First-principles data

With PBE0-D3(BJ), we obtain for gaseous Mo(NtBu)2I2 a total dipole moment of 4.69 D, an E_HOMO of -6.98 eV, a theoretical energy difference between the LUMO and the HOMO of 4.40 eV, a ZPE of 669.8 kJ/mol, a S°(298 K) of 596 J/(mol K) and a wavenumber of the strongest IR-active mode in the harmonic approximation of 1265 cm^-1.
With scalar-relativistic r2SCAN, we obtain for a free pair of neutral scandium and thallium atoms (lowest-energy state found, μ > 0 for Tl(δ+) polarity) a dipole at 2.2 Å internuclear separation of -0.62 D, a dipole at 2.4 Å internuclear separation of -0.72 D and a dipole at 2.6 Å internuclear separation of -0.69 D.
With PBE0-D3(BJ), we obtain for gaseous GeMe3Cl a total dipole moment of 2.94 D, an E_HOMO of -8.10 eV, a theoretical energy difference between the LUMO and the HOMO of 7.72 eV, a ZPE of 292.4 kJ/mol, a S°(298 K) of 381 J/(mol K) and a wavenumber of the strongest IR-active mode in the harmonic approximation of 850 cm^-1.
With scalar-relativistic r2SCAN, we obtain for a free pair of neutral niobium and molybdenum atoms (lowest-energy state found, μ > 0 for Mo(δ+) polarity) a dipole at 0.7 Å internuclear separation of -0.99 D, a dipole at 0.8 Å internuclear separation of -0.47 D, a dipole at 0.9 Å internuclear separation of -0.45 D, a dipole at 1 Å internuclear separation of -0.64 D, a dipole at 1.1 Å internuclear separation of -0.80 D and a dipole at 1.2 Å internuclear separation of -0.83 D.
With scalar-relativistic r2SCAN, we obtain for an isolated pair of neutral K and Tc atoms (lowest electronic state found, positive if the Tc end is positive) a dipole at 0.25 Å internuclear separation of 1.13 D, a dipole at 0.3 Å internuclear separation of 0.18 D, a dipole at 0.35 Å internuclear separation of -2.31 D, a dipole at 0.4 Å internuclear separation of -1.91 D, a dipole at 0.45 Å internuclear separation of 0.95 D and a dipole at 0.5 Å internuclear separation of 1.15 D.
Calculations on gaseous RuMeCl3 (name: trichloro(methyl)ruthenium) with ωB97M-V without VV10//ωB97X-D3(BJ) (remark: a ground state's spin is unsure) yield a permanent electric dipole moment of 2.20 D.
Calculations on gaseous Ge(CH2SiMe3)Cl3 with PBE0-D3(BJ) yield a total dipole moment of 3.50 D, an E_HOMO of -8.60 eV, a theoretical energy difference between the LUMO and the HOMO of 7.29 eV, a ZPE of 374.9 kJ/mol, a S°(298 K) of 520 J/(mol K) and a wavenumber of the strongest IR-active mode in the harmonic approximation of 861 cm^-1.
Calculations on a free pair of neutral sodium and krypton atoms (lowest-energy state found, μ > 0 for Kr(δ+) polarity) with scalar-relativistic r2SCAN yield a dipole at 0.5 Å internuclear separation of 3.21 D, a dipole at 0.6 Å internuclear separation of 2.24 D, a dipole at 0.7 Å internuclear separation of 1.99 D, a dipole at 0.8 Å internuclear separation of 2.53 D, a dipole at 0.9 Å internuclear separation of 2.52 D and a dipole at 1 Å internuclear separation of 2.40 D.
With rev-vdW-DF2, we obtain for gaseous Ru(C5H4Me)(CO)2I (from the crystal with space group P-1, 2 formula units per primitive cell) a dipole moment magnitude of 6.27 D, a lowest harmonic vibrational frequency of 23 cm^-1, an average Ru–I bond length of 2.714 Å and an average Ru–C bond length of 2.153 Å.
Calculations on a free pair of neutral argon and calcium atoms (lowest-energy state found, μ > 0 for Ca(δ+) polarity) with scalar-relativistic r2SCAN yield a dipole at 3 Å internuclear separation of -2.38 D, a dipole at 3.25 Å internuclear separation of -1.86 D, a dipole at 3.5 Å internuclear separation of -1.36 D, a dipole at 3.75 Å internuclear separation of -0.94 D and a dipole at 4 Å internuclear separation of -0.61 D.
With rev-vdW-DF2, we obtain for gaseous Ca(C14H23)2(thf) (C14H23 has SMILES CC(C)c1cc(C(C)C)c(C(C)C)[cH-]1) (from the crystal with space group C2/c, 2 formula units per primitive cell, hypothetical packing copied from the Sr analogue) a dipole moment magnitude of 5.73 D, an average Ca–O bond length of 2.449 Å and an average Ca–C bond length of 2.675 Å.
With ωB97M-V without VV10//ωB97X-D3(BJ), we obtain for gaseous Ga(OAc) (name: (acetato)gallium) a permanent electric dipole moment of 0.50 D.